Calculated properties

C on S's site in zinc-blende ZnS (F-43m) was studied in DD-RSH-CAM (remark: this charge state isn't settled), where its distance from the C atom to its nearest neighbour, Zn (charge 0) equals 2.06 Å, its displacement of the C atom from the lattice site (charge 0) equals 0.10 Å, its distance from the C atom to its nearest neighbour, Zn (charge -1) equals 2.00 Å, its displacement of the C atom from the lattice site (charge -1) equals 0.10 Å, its distance from the C atom to its nearest neighbour, Zn (charge -2) equals 1.94 Å and its displacement of the C atom from the lattice site (charge -2) equals 0.02 Å.